According to r²SCAN+rVV10, Sc₃AsO₆ (R3̄, #148) has a calculated least direct gap of 4.08 eV. According to HSE06, RbAgFeF₆ (rubidium silver iron fluoride) (I4̄m2, #119) has a calculated least direct gap of 2.65 eV, a density of 4.05 g/cm³ and an energy above competing phases of 23 meV/atom. According to r²SCAN+U+rVV10, Zn₂FeTa₂O₈ (zinc iron tantalum oxide) (C2/c, #15) has a calculated least direct gap of 2.44 eV. According to HSE06, BeCN₂ (Pnma, #62) has a calculated least direct gap of 2.91 eV. According to HSE06, Mg2AsN3 (Cmc21) has a calculated least direct gap of 4.29 eV, a density of 3.84 g/cm³ and an energy above competing phases of -87 meV/atom. According to HSE06, LiB5O2N4 (P-4m2) has a calculated least direct gap of 6.18 eV. According to HSE06, Cs₂BaTiS₅ (cesium barium titanium sulfide) (P2₁, #4) has a calculated least direct gap of 1.30 eV and a calculated band gap with spin-orbit coupling of 1.29 eV. At the r²SCAN+U level, MoSbO₄ (P4̄2₁m, #113) shows a calculated least direct gap of 1.06 eV. According to r2SCAN, Ba₂ScCrN₄ (barium scandium chromium nitride) (C2/m, #12) has a calculated least direct gap of 0.92 eV. According to r²SCAN+rVV10, Y₂TiO₇ (Immm, #71) has a calculated least direct gap of 1.15 eV. At the HSE06 level, K₉Sr₂Si₃O₁₅N (R3, #146) shows a calculated least direct gap of 2.64 eV and a calculated band gap with spin-orbit coupling of 2.64 eV. According to r²SCANh, ZrNiSi (F-43m) has a calculated least direct gap of 1.59 eV, a density of 6.12 g/cm³ and an energy above competing phases of 47 meV/atom.